crystal  space group  functional  result
BaSn3S4  R3, rhombohedral  HSE06, on the structure from r²SCAN+rVV10, of the electrons alone, at long wavelengths  Δn (HSE06) 0.102; index of refraction calculated with HSE06 2.701
lead scandium niobate (Pb2ScNbO6)  Pa-3, cubic  r2SCAN meta-GGA  formation energy from the elements -2.50 eV per atom